| formula | symmetry | case | functional | remark | result |
|---|---|---|---|---|---|
| nickel monoaluminide (NiAl) | Pm3̄m | Re in solid solution, chemical-potential range limited by precipitation of the pure elements or by vacancies forming spontaneously, without other compounds as competing phases | RPBE on r2SCAN geometries | the same calculation in r2SCAN missed its lab check | equilibrium activation energy of diffusion by Ni vacancies, from its most stable site (Ni-rich) 4.39 eV; equilibrium activation energy of diffusion by Ni vacancies, from its most stable site (Al-rich) 3.28 eV |
| dinickel silicide (Ni₂Si) | Pnma | Sn in solid solution, chemical-potential range limited by precipitation of the pure elements or by vacancies forming spontaneously, without other compounds as competing phases | optB86b-vdW on r2SCAN geometries | the same calculation in r2SCAN missed its lab check; this route is in doubt | equilibrium activation energy of diffusion by Ni vacancies, from its most stable site (Ni-rich) 5.40 eV; equilibrium activation energy of diffusion by Ni vacancies, from its most stable site (Si-rich) 2.18 eV |